Calculated properties

Crystal; System; Functional; Remark; Result
Si(100)-(2×1), with one H on each dimer atom, carrying the product of Mo(CO)6 → Mo(CO)5* + CO; reaction Mo(CO)5* + H2 → Mo(CO)4(H2)* + CO, 1.18 nm² cell; r2SCAN+rVV10; "not checked against measurements; a lower path may exist; the ligand could probably leave far faster unaided"; "E_a from the adsorbed state 1.53 eV; transition-state energy relative to the separated reactants 1.47 eV"
(101)-oriented α-cristobalite SiO2 capped with 4.9 OCH3 per nm² of surface; reaction aniline → C6H6N(CH3)* + H* (in which the surface's O-C bond parts, with what it took from the surface in brackets), 1.63 nm² cell; optB88-vdW//r2SCAN+rVV10; r2SCAN+rVV10 missed its lab check on barriers; "E_a from the adsorbed state 2.54 eV; transition-state energy relative to the separated reactants 1.80 eV"
H-covered Si0.5Ge0.5(001)-2×1; reaction H* + H* → H2(g) (recombinative desorption) at the two atoms of one dimer (Si-H and Si-H), 2.46 nm² cell; HSE06-D3(BJ)//r2SCAN+rVV10; "r2SCAN+rVV10 missed its lab check on barriers; one random arrangement of the alloy"; "activation energy E_a 2.62 eV; E_a,rev (from adsorbed products) 0.57 eV"